Task: estimate the r2SCAN+rVV10 result for CsKHfS3 (space group C2/c).
Answer: me* at 9° from [10−1] 1.1 m_0, me* at 5° from [101] 2.3 m_0 and electron effective mass along [010] 3.1 m_0